First-principles data

| Crystal | Functional | Remark | Differential O adsorption energy at the final coverage [eV] | Average adsorption energy per O atom [eV] |
|---|---|---|---|---|
| O-covered Co(0001) prepared by dosing 300 L of O2 at 200 K | r2SCAN (VASP) | - | -1.60 | -2.53 |
| oxygen on Pt(111), after 1 L of O2 at 400 K | the mean of r2SCAN and BEEF-vdW | a saddle wasn't confirmed | -1.08 | -1.08 |
| O-covered Ni(111) prepared by dosing 30 L of O2 at 200 K | the mean of r2SCAN and BEEF-vdW | a bulk oxide is more stable | -1.17 | -1.90 |
| oxygen left on a one-atom-thick platinum overlayer on the (0001) face of ruthenium by an exposure of 1000 L to O2 at 400 K | the mean of r2SCAN and BEEF-vdW | - | -0.37 | -0.31 |